1. Sn4As3 in R-3m, neutral Sn vacancy (3-fold site), 28-atom cell: r2SCAN+rVV10 near-Fermi-level density of states (DOS, window half-width ≈ 0.4 eV) 0.342 states/eV per atom